Computed values

Formula & Space group & System & Functional & Remark & Result \\
\hline
orthorhombic NbRuFePt & Pmmm & - & r2SCAN & - & unit cell dimension a 3.723 Å; lattice parameter b 3.829 Å; c 4.091 Å \\
MnAt2 & C2/m & neutral At vacancy, 36-atom cell & HSE06 & doubtful: differences from other cells or methods may come from unequal k-meshes, smearings or other settings & calculated maximum bandgap in the neighbourhood of the Fermi energy 2.462 eV; total magnetization of the cell 0.996 μB \\